Calculated properties

## free-standing Hf0.5Zr0.5O2 slab (parent phase: tetragonal P42/nmc, orientation: (112), cation layers: 8), indexed on a 3.6 × 3.6 × 5.2 Å cell, Hf and Zr in alternate planes, with 1 NH3 taken up on each face per 37 Å² cell
r2SCAN+rVV10 results
remark: not checked against measurements; it may have no barrier to the lower form; sensitive to the arrangement of H; only metastable
mean bond length of NH2 bound to 1 cation (at the face with the higher vacuum level): 2.07 Å
mean Bader charge of NH2 bound to 1 cation (at the face with the higher vacuum level): -0.58 e
mean bond length of O bound to 3 cations (at the face with the higher vacuum level): 2.10 Å
mean Bader charge of O bound to 3 cations (at the face with the higher vacuum level): -1.31 e
mean bond length of OH bound to 1 cation (at the face with the higher vacuum level): 1.94 Å
mean Bader charge of OH bound to 1 cation (at the face with the higher vacuum level): -0.65 e